rev-vdW-DF2 gives a neutral Li interstitial in Al$_3$AsN$_2$ [P3m1, no. 156] (36-atom cell, from the pure elements) (remark: doubtful: it includes the strain energy of another functional's geometry) a formation energy of 0.1 eV.
r²SCAN predicts that In substituting for Mg in SrCa3Mg [Pm-3m] (1 in 6) has a substitution energy of -1.3 eV.
GGA-PBEsol predicts that Cu$_3$NaS$_2$SeTeZr [Cm, no. 8] has a transverse speed of sound in a polycrystal of 2.140 km/s and an elastic Debye temperature of 255.2 K.
GGA-PBEsol gives V substituting for Mo in a sheet of Cu2MoSe4 (1 in 4) (remark: doubtful) a net spin moment of the cell of 0.497 μB and a largest spin moment on one atom of 0.032 μB.
HSE gives a neutral Ta-site vacancy in Co$_{12}$MoNbTa$_2$ [C2, no. 5] (32-atom cell) a density of states within about 0.4 eV of the Fermi level of 0.365 states/eV per atom, a spin polarisation near the Fermi level of 1.85 %, a net spin moment of the cell of 26.64 μB and a largest spin moment on one atom of 1.628 μB.
r²SCAN predicts that HfP$_2$Sc$_2$(100) [P4/mbm, no. 127] (13.8 Å film) has a mean distance to the nearest neighbour of 2.633 Å, a distance between the film's outermost nuclei of 12.57 Å and a shortest distance between two atoms of 2.544 Å.
r²SCAN predicts that F$_6$MgPd [R$\bar{3}$, no. 148] has a calculated widest gap near the Fermi level of 2.453 eV and a calculated gap between filled and empty levels of 2.453 eV.
GGA-PBEsol gives Al$_3$FeMn$_2$ [P4/mmm, no. 123] a transverse speed of sound in a polycrystal of 4.153 km/s and an elastic Debye temperature of 597.6 K.
r²SCAN predicts that the (100) surface of Ti2Si [I4/mcm] (9.1 Å film) has a work function of 2.9 eV.
HSE12s predicts that the (11-20) surface of RuIr [P-6m2] (6.8 Å film) has a calculated band gap of 0.0 eV.
LDA gives Cd substituting for Ga (site 2 of 3) in In4Ga3AlSb8 [Cm] (1 in 6) (remark: doubtful: it includes the strain energy of another functional's geometry) a substitution energy of 0.5 eV.
r²SCAN predicts that an As dopant on a Si site (site 2 of 4) in HfMo$_3$Si$_8$Ti$_4$ [Pmm2, no. 25] (1 in 16) has a lattice constant a of 3.193 Å, a lattice constant b of 7.876 Å, a lattice constant c of 9.646 Å, a mean distance from the doped site to its 12 nearest neighbours of 2.849 Å and a change in volume per atom of 0.981 %.